First-principles data

Task: estimate the optB88-vdW//r2SCAN+rVV10 result for the reaction Ta(NMe2)5 → Ta(NMe2)4* + NMe2* (Ta(NMe2)5 = pentakis(dimethylamido)tantalum) at a full inhibitor layer of butanethiol (bound by BuSH → C4H9* + S* + ½ H2; 2.7 per nm²), less one molecule per cell, on bare W(110) (1.48 nm² cell) (remark: not checked against measurements; a product has no bond to the surface, and might desorb; the inhibitors move aside, over an unknown barrier).
Answer: energy change of reaction from isolated reactants to adsorbed products -1.00 eV

Task: estimate the HSE06 on r2SCAN geometries result for an O atom (bonded to 1 Ga and 2 Zn; 3.82 Å from the defect) at an O vacancy holding two H (charge +2; as one H on metal and a hydroxyl; the missing O was bonded to 1 In, 1 Ga and 2 Zn; nearest metals Ga at 1.7 Å, Zn at 2.1 Å, Zn at 2.3 Å, In at 2.8 Å and Ga at 3.5 Å) in a-InGaZnO (In:Ga:Zn = 1:3:2) (remark: such values missed their lab check; a learned potential made the glass).
Answer: ¹⁷O quadrupolar coupling constant C_Q 5.31 MHz